First-principles data

Calculations on Cr3Mn4 in #139 with MEAM (force field) (remark: without LO-TO splitting) yield a maximum zone-center phonon frequency (no LO-TO splitting) of 241 cm⁻¹.